DFT results

Q: What does rev-vdW-DF2 with HSE06 band edges give for lead on the niobium site in ζ-Nb2O5 (using elemental reference phases for the atomic chemical potentials) (remark: not checked against measurements)?
A: The defect formation enthalpy with the Fermi energy at midgap is 7.72 eV and the lowest-formation-energy charge state at midgap is -1 e.

Q: What does r2SCAN with HSE06 band edges give for interstitial Au in HfZrO4 [Cmmm] (with the pure elements as reservoirs) (remark: a lower state may be missing; not checked against measurements)?
A: The defect formation enthalpy with the Fermi energy at midgap is 4.71 eV and the lowest-formation-energy charge state at midgap is 1 e.

Q: What does rev-vdW-DF2 with HSE06 band edges give for arsenic on the aluminum site in cubic GaAl3P4 [P-43m, #215] (ordered structure, atoms exchanged with the bulk elements) (remark: not checked against measurements)?
A: The defect formation enthalpy with the Fermi energy at midgap is 2.76 eV and the lowest-formation-energy charge state at midgap is 1 e.

Q: What does r2SCAN with HSE06 band edges give for niobium on the zinc site in cubic MgZn7Se8 [F-43m, #216] (at the 4b lattice site of an ordered alloy, with 4 selenium neighbours averaging 2.47 Å from the site, atoms exchanged with the pure elemental phases) (remark: not checked against measurements)?
A: The defect formation enthalpy with the Fermi energy at midgap is 1.41 eV and the lowest-formation-energy charge state at midgap is 1 e.

Q: What does rev-vdW-DF2 with HSE06 band edges give for the chlorine interstitial in zinc blende ZnS (using elemental reference phases for the atomic chemical potentials) (remark: a lower state may be missing; not checked against measurements)?
A: The defect formation enthalpy with the Fermi energy at midgap is 2.31 eV and the lowest-formation-energy charge state at midgap is 1 e.

Q: What does r2SCAN with HSE06 band edges give for ruthenium on the aluminum site in tetragonal InAlP2 [P-4m2, #115] (using elemental reference phases for the atomic chemical potentials) (remark: not checked against measurements)?
A: The defect formation enthalpy with the Fermi energy at midgap is 2.48 eV and the lowest-formation-energy charge state at midgap is 0.00 e.

Task: estimate the rev-vdW-DF2 with HSE06 band edges result for chromium on the gallium site in luzonite Ga3AlAs4 [P-43m, #215] (ordered structure, atoms exchanged with the bulk elements) (remark: not checked against measurements).
Answer: defect formation enthalpy with the Fermi energy at midgap 1.83 eV and lowest-formation-energy charge state at midgap 0.00 e

Task: estimate the hybrid DFT (HSE06) result for cerium on the tungsten site in tungstenite (WS2) [P6_3/mmc, #194] (using elemental reference phases for the atomic chemical potentials) (remark: a hybrid suits this metal reservoir poorly; not checked against measurements).
Answer: defect formation enthalpy with the Fermi energy at midgap -0.12 eV

Task: estimate the hybrid DFT (HSE06) result for silver on the lead site in galena (PbS) [Fm-3m, #225] (using elemental reference phases for the atomic chemical potentials) (remark: not checked against measurements).
Answer: defect formation enthalpy with the Fermi energy at midgap 0.80 eV, lowest-formation-energy charge state at midgap -1 e and defect formation energy ΔH_D,q (q = -1, E_F = E_V) 1.20 eV

Task: estimate the rev-vdW-DF2 with HSE06 band edges result for barium on the dysprosium site in cubic Dy2O3 [Ia-3, #206] (8a site, 6-fold coordinated by O, average neighbour distance 2.28 Å, with elemental reservoirs) (remark: the guest's 4f shell is frozen; not checked against measurements).
Answer: defect formation enthalpy with the Fermi energy at midgap 3.49 eV and lowest-formation-energy charge state at midgap -1 e

Q: What does hybrid DFT (HSE06) give for platinum on the lead site in rock salt PbSe [Fm-3m, #225] (using elemental reference phases for the atomic chemical potentials) (remark: a hybrid suits this metal reservoir poorly; not checked against measurements)?
A: The defect formation enthalpy with the Fermi energy at midgap is 1.73 eV, the lowest-formation-energy charge state at midgap is 0.00 e and the defect formation energy ΔH_D,q (q = 0, E_F = E_V) is 1.73 eV.

Task: estimate the rev-vdW-DF2 with HSE06 band edges result for hafnium on the strontium site in Aurivillius-phase SrBi2Ta2O9 [Cmc2_1, #36] (using elemental reference phases for the atomic chemical potentials) (remark: not checked against measurements).
Answer: defect formation enthalpy with the Fermi energy at midgap -1.53 eV and lowest-formation-energy charge state at midgap 2 e

Q: What does rev-vdW-DF2 with HSE06 band edges give for cadmium on the beryllium site in wurtzite BeO (using elemental reference phases for the atomic chemical potentials) (remark: not converged with the cell's size; not checked against measurements)?
A: The defect formation enthalpy with the Fermi energy at midgap is 6.80 eV and the lowest-formation-energy charge state at midgap is 0.00 e.

Task: estimate the rev-vdW-DF2 with HSE06 band edges result for carbon on the bismuth site in rhombohedral Bi2Se3 (using elemental reference phases for the atomic chemical potentials) (remark: not checked against measurements).
Answer: defect formation enthalpy with the Fermi energy at midgap 4.11 eV and lowest-formation-energy charge state at midgap 1 e

Task: estimate the rev-vdW-DF2 with HSE06 band edges result for Ge on Al's site in Ga7AlAs8 [F-43m] (an ordered alloy, with the pure elements as reservoirs) (remark: not checked against measurements).
Answer: defect formation enthalpy with the Fermi energy at midgap 1.29 eV and lowest-formation-energy charge state at midgap 1 e

Q: What does r2SCAN with HSE06 band edges give for tantalum on the zirconium site in zircon (ZrSiO4) (using elemental reference phases for the atomic chemical potentials) (remark: not checked against measurements)?
A: The defect formation enthalpy with the Fermi energy at midgap is 2.20 eV and the lowest-formation-energy charge state at midgap is 1 e.